First-principles data

r²SCAN predicts that triclinic Rh$_{2}$Ru$_{3}$Ni (P-1, #2) has a Drude plasma frequency of 3.64 eV, a √⟨v_F²⟩ of 2.47 ×10⁵ m/s, an interconnect figure of merit ρλ of 10.3 ×10⁻¹⁶ Ω m², a plasma frequency along the direction where it is lowest of 3.40 eV, a maximum Drude plasma frequency of 3.91 eV and a ρλ along the most favorable axis of 8.72 ×10⁻¹⁶ Ω m².
r²SCAN predicts that monoclinic IrRhCaP$_{2}$ (C2/m, #12) has a Drude plasma frequency of 3.52 eV, a √⟨v_F²⟩ of 4.63 ×10⁵ m/s, an interconnect figure of merit ρλ of 19.5 ×10⁻¹⁶ Ω m², a plasma frequency along the direction where it is lowest of 2.18 eV, a maximum Drude plasma frequency of 4.25 eV and a ρλ along the most favorable axis of 13.1 ×10⁻¹⁶ Ω m².
r²SCAN predicts that Sr3Ge2Si2 (Immm) has a Drude plasma frequency of 3.24 eV, a √⟨v_F²⟩ of 4.63 ×10⁵ m/s, an interconnect figure of merit ρλ of 23.4 ×10⁻¹⁶ Ω m², a plasma frequency along the direction where it is lowest of 2.21 eV, a maximum Drude plasma frequency of 4.64 eV and a ρλ along the most favorable axis of 12.6 ×10⁻¹⁶ Ω m².
r²SCAN predicts that orthorhombic Ni$_{4}$GeP (Pnma, #62) has a Drude plasma frequency of 3.63 eV, a √⟨v_F²⟩ of 3.75 ×10⁵ m/s, an interconnect figure of merit ρλ of 16.2 ×10⁻¹⁶ Ω m², a plasma frequency along the direction where it is lowest of 3.12 eV, a maximum Drude plasma frequency of 4.04 eV and a ρλ along the most favorable axis of 12.0 ×10⁻¹⁶ Ω m².
r²SCAN gives tetragonal ZnCu$_{7}$Ca$_{2}$ (P-4m2, #115) a Drude plasma frequency of 5.44 eV, a √⟨v_F²⟩ of 7.02 ×10⁵ m/s, an interconnect figure of merit ρλ of 12.3 ×10⁻¹⁶ Ω m², a plasma frequency along the direction where it is lowest of 4.49 eV, a maximum Drude plasma frequency of 5.86 eV and a ρλ along the most favorable axis of 10.9 ×10⁻¹⁶ Ω m².
r²SCAN predicts that tetragonal ZnPt$_{2}$Mn (P4/mmm, #123) has a Drude plasma frequency of 5.18 eV, a √⟨v_F²⟩ of 7.57 ×10⁵ m/s, an interconnect figure of merit ρλ of 14.5 ×10⁻¹⁶ Ω m², a plasma frequency along the direction where it is lowest of 4.67 eV, a maximum Drude plasma frequency of 6.08 eV and a ρλ along the most favorable axis of 11.1 ×10⁻¹⁶ Ω m².
r²SCAN predicts that tetragonal Mg$_{2}$As (I4/mmm, #139) has a Drude plasma frequency of 2.38 eV, a √⟨v_F²⟩ of 5.12 ×10⁵ m/s, an interconnect figure of merit ρλ of 46.0 ×10⁻¹⁶ Ω m², a plasma frequency along the direction where it is lowest of 1.87 eV, a maximum Drude plasma frequency of 2.60 eV and a ρλ along the most favorable axis of 40.8 ×10⁻¹⁶ Ω m².
r²SCAN predicts that rhombohedral Ga$_{3}$Pd$_{4}$Mg (R-3m, #166) has a Drude plasma frequency of 6.37 eV, a √⟨v_F²⟩ of 8.82 ×10⁵ m/s, an interconnect figure of merit ρλ of 11.4 ×10⁻¹⁶ Ω m², a plasma frequency along the direction where it is lowest of 4.71 eV, a maximum Drude plasma frequency of 7.05 eV and a ρλ along the most favorable axis of 9.56 ×10⁻¹⁶ Ω m².
r²SCAN predicts that orthorhombic SnRhNb$_{14}$ (Cmmm, #65) has a Drude plasma frequency of 4.24 eV, a √⟨v_F²⟩ of 3.62 ×10⁵ m/s, an interconnect figure of merit ρλ of 10.7 ×10⁻¹⁶ Ω m², a plasma frequency along the direction where it is lowest of 3.33 eV, a maximum Drude plasma frequency of 5.29 eV and a ρλ along the most favorable axis of 6.88 ×10⁻¹⁶ Ω m².
r2SCAN+rVV10 gives monoclinic La$_{5}$Se$_{6}$ (C2/m, #12) a Drude plasma frequency of 3.41 eV, a √⟨v_F²⟩ of 5.32 ×10⁵ m/s, an interconnect figure of merit ρλ of 23.2 ×10⁻¹⁶ Ω m², a plasma frequency along the direction where it is lowest of 3.10 eV, a maximum Drude plasma frequency of 3.70 eV and a ρλ along the most favorable axis of 19.8 ×10⁻¹⁶ Ω m².
r²SCAN gives monoclinic Al$_{2}$Cu$_{4}$Zr$_{3}$ (C2/m, #12) a Drude plasma frequency of 2.96 eV, a √⟨v_F²⟩ of 2.83 ×10⁵ m/s, an interconnect figure of merit ρλ of 17.5 ×10⁻¹⁶ Ω m², a plasma frequency along the direction where it is lowest of 2.39 eV, a maximum Drude plasma frequency of 3.51 eV and a ρλ along the most favorable axis of 12.4 ×10⁻¹⁶ Ω m².
r²SCAN gives Ni5Pt6 (P1) a Drude plasma frequency of 3.95 eV, a √⟨v_F²⟩ of 3.23 ×10⁵ m/s, an interconnect figure of merit ρλ of 13.2 ×10⁻¹⁶ Ω m², a plasma frequency along the direction where it is lowest of 3.49 eV, a maximum Drude plasma frequency of 4.31 eV and a ρλ along the most favorable axis of 12.1 ×10⁻¹⁶ Ω m².
r²SCAN predicts that tetragonal Au$_{5}$Mg$_{4}$Ca (P4/mmm, #123) has a Drude plasma frequency of 7.31 eV, a √⟨v_F²⟩ of 10.9 ×10⁵ m/s, an interconnect figure of merit ρλ of 10.6 ×10⁻¹⁶ Ω m², a plasma frequency along the direction where it is lowest of 5.81 eV, a maximum Drude plasma frequency of 7.95 eV and a ρλ along the most favorable axis of 9.14 ×10⁻¹⁶ Ω m².
r²SCAN gives orthorhombic Pt$_{2}$Fe (Cmcm, #63) a Drude plasma frequency of 5.57 eV, a √⟨v_F²⟩ of 5.72 ×10⁵ m/s, an interconnect figure of merit ρλ of 10.8 ×10⁻¹⁶ Ω m², a plasma frequency along the direction where it is lowest of 4.46 eV, a maximum Drude plasma frequency of 6.82 eV and a ρλ along the most favorable axis of 6.60 ×10⁻¹⁶ Ω m².
r²SCAN gives Ti5Ir4Cu (P4/mmm) a Drude plasma frequency of 4.59 eV, a √⟨v_F²⟩ of 3.45 ×10⁵ m/s, an interconnect figure of merit ρλ of 8.63 ×10⁻¹⁶ Ω m², a plasma frequency along the direction where it is lowest of 2.06 eV, a maximum Drude plasma frequency of 5.43 eV and a ρλ along the most favorable axis of 6.25 ×10⁻¹⁶ Ω m².
r²SCAN gives orthorhombic ordered Hf$_{0.5}$Ti$_{0.5}$Cu$_{2}$ (Cmmm, #65) a Drude plasma frequency of 2.99 eV, a √⟨v_F²⟩ of 4.22 ×10⁵ m/s, an interconnect figure of merit ρλ of 23.9 ×10⁻¹⁶ Ω m², a plasma frequency along the direction where it is lowest of 1.88 eV, a maximum Drude plasma frequency of 3.45 eV and a ρλ along the most favorable axis of 18.0 ×10⁻¹⁶ Ω m².
r²SCAN gives LaPtGe (P-6m2) a Drude plasma frequency of 3.63 eV, a √⟨v_F²⟩ of 4.29 ×10⁵ m/s, an interconnect figure of merit ρλ of 19.1 ×10⁻¹⁶ Ω m², a plasma frequency along the direction where it is lowest of 1.40 eV, a maximum Drude plasma frequency of 4.33 eV and a ρλ along the most favorable axis of 13.7 ×10⁻¹⁶ Ω m².
r2SCAN+rVV10 gives monoclinic SnLa$_{6}$Te$_{5}$ (C2/m, #12) a Drude plasma frequency of 3.80 eV, a √⟨v_F²⟩ of 5.93 ×10⁵ m/s, an interconnect figure of merit ρλ of 21.0 ×10⁻¹⁶ Ω m², a plasma frequency along the direction where it is lowest of 3.73 eV, a maximum Drude plasma frequency of 3.87 eV and a ρλ along the most favorable axis of 20.5 ×10⁻¹⁶ Ω m².
r²SCAN gives orthorhombic Zn$_{2}$Pd$_{3}$Mn (Cmmm, #65) a Drude plasma frequency of 3.84 eV, a √⟨v_F²⟩ of 6.34 ×10⁵ m/s, an interconnect figure of merit ρλ of 22.4 ×10⁻¹⁶ Ω m², a plasma frequency along the direction where it is lowest of 3.01 eV, a maximum Drude plasma frequency of 4.71 eV and a ρλ along the most favorable axis of 15.6 ×10⁻¹⁶ Ω m².
r²SCAN gives orthorhombic PtPd$_{14}$Fe (Amm2, #38) a Drude plasma frequency of 4.41 eV, a √⟨v_F²⟩ of 3.19 ×10⁵ m/s, an interconnect figure of merit ρλ of 10.7 ×10⁻¹⁶ Ω m², a plasma frequency along the direction where it is lowest of 3.58 eV, a maximum Drude plasma frequency of 4.85 eV and a ρλ along the most favorable axis of 9.33 ×10⁻¹⁶ Ω m².
r²SCAN gives MoCo2Ge3 (Pmc21) a Drude plasma frequency of 1.86 eV, a √⟨v_F²⟩ of 2.30 ×10⁵ m/s, an interconnect figure of merit ρλ of 35.5 ×10⁻¹⁶ Ω m², a plasma frequency along the direction where it is lowest of 0.50 eV, a maximum Drude plasma frequency of 2.64 eV and a ρλ along the most favorable axis of 18.4 ×10⁻¹⁶ Ω m².
r²SCAN gives orthorhombic Ga$_{2}$Pd$_{5}$Ni (Pbam, #55) a Drude plasma frequency of 3.45 eV, a √⟨v_F²⟩ of 3.73 ×10⁵ m/s, an interconnect figure of merit ρλ of 18.5 ×10⁻¹⁶ Ω m², a plasma frequency along the direction where it is lowest of 3.28 eV, a maximum Drude plasma frequency of 3.70 eV and a ρλ along the most favorable axis of 17.9 ×10⁻¹⁶ Ω m².
r²SCAN gives orthorhombic CoMo$_{3}$B$_{3}$ (Cmcm, #63) a Drude plasma frequency of 3.05 eV, a √⟨v_F²⟩ of 2.75 ×10⁵ m/s, an interconnect figure of merit ρλ of 16.3 ×10⁻¹⁶ Ω m², a plasma frequency along the direction where it is lowest of 2.71 eV, a maximum Drude plasma frequency of 3.29 eV and a ρλ along the most favorable axis of 14.2 ×10⁻¹⁶ Ω m².
r²SCAN gives tetragonal Pd$_{6}$UCa (P4/mmm, #123) a Drude plasma frequency of 2.96 eV, a √⟨v_F²⟩ of 4.27 ×10⁵ m/s, an interconnect figure of merit ρλ of 25.6 ×10⁻¹⁶ Ω m², a plasma frequency along the direction where it is lowest of 2.16 eV, a maximum Drude plasma frequency of 3.29 eV and a ρλ along the most favorable axis of 21.8 ×10⁻¹⁶ Ω m².
r²SCAN predicts that LuAuGe (P63mc) has a Drude plasma frequency of 1.33 eV, a √⟨v_F²⟩ of 3.42 ×10⁵ m/s, an interconnect figure of merit ρλ of 123 ×10⁻¹⁶ Ω m², a plasma frequency along the direction where it is lowest of 0.97 eV, a maximum Drude plasma frequency of 1.47 eV and a ρλ along the most favorable axis of 104 ×10⁻¹⁶ Ω m².
r²SCAN gives tetragonal Rh$_{2}$ScB$_{2}$ (I4/mmm, #139) a Drude plasma frequency of 5.42 eV, a √⟨v_F²⟩ of 6.09 ×10⁵ m/s, an interconnect figure of merit ρλ of 10.9 ×10⁻¹⁶ Ω m², a plasma frequency along the direction where it is lowest of 4.77 eV, a maximum Drude plasma frequency of 6.53 eV and a ρλ along the most favorable axis of 7.65 ×10⁻¹⁶ Ω m².
r²SCAN gives cubic Rh$_{2}$Sb (Fm-3m, #225) a Drude plasma frequency of 5.83 eV, a √⟨v_F²⟩ of 7.64 ×10⁵ m/s and an interconnect figure of merit ρλ of 11.4 ×10⁻¹⁶ Ω m².
r²SCAN gives tetragonal InCu$_{5}$Sr (I-4m2, #119) a Drude plasma frequency of 4.59 eV, a √⟨v_F²⟩ of 6.33 ×10⁵ m/s, an interconnect figure of merit ρλ of 15.9 ×10⁻¹⁶ Ω m², a plasma frequency along the direction where it is lowest of 4.35 eV, a maximum Drude plasma frequency of 4.70 eV and a ρλ along the most favorable axis of 15.3 ×10⁻¹⁶ Ω m².
r²SCAN gives tetragonal IrNb$_{4}$Ta$_{5}$ (P4/mmm, #123) a Drude plasma frequency of 5.92 eV, a √⟨v_F²⟩ of 4.57 ×10⁵ m/s, an interconnect figure of merit ρλ of 7.06 ×10⁻¹⁶ Ω m², a plasma frequency along the direction where it is lowest of 4.09 eV, a maximum Drude plasma frequency of 6.65 eV and a ρλ along the most favorable axis of 5.65 ×10⁻¹⁶ Ω m².
r²SCAN predicts that Ba2MgGa3Sn4 (P-4m2) has a Drude plasma frequency of 4.60 eV, a √⟨v_F²⟩ of 9.07 ×10⁵ m/s, an interconnect figure of merit ρλ of 23.5 ×10⁻¹⁶ Ω m², a plasma frequency along the direction where it is lowest of 1.13 eV, a maximum Drude plasma frequency of 5.58 eV and a ρλ along the most favorable axis of 16.4 ×10⁻¹⁶ Ω m².
r²SCAN gives LaCu2Zn (R3m) a Drude plasma frequency of 5.01 eV, a √⟨v_F²⟩ of 4.79 ×10⁵ m/s, an interconnect figure of merit ρλ of 10.4 ×10⁻¹⁶ Ω m², a plasma frequency along the direction where it is lowest of 3.72 eV, a maximum Drude plasma frequency of 5.54 eV and a ρλ along the most favorable axis of 8.99 ×10⁻¹⁶ Ω m².
r²SCAN gives tetragonal PdW$_{2}$Ta$_{3}$ (P4/mmm, #123) a Drude plasma frequency of 4.49 eV, a √⟨v_F²⟩ of 3.93 ×10⁵ m/s, an interconnect figure of merit ρλ of 10.8 ×10⁻¹⁶ Ω m², a plasma frequency along the direction where it is lowest of 4.39 eV, a maximum Drude plasma frequency of 4.67 eV and a ρλ along the most favorable axis of 10.4 ×10⁻¹⁶ Ω m².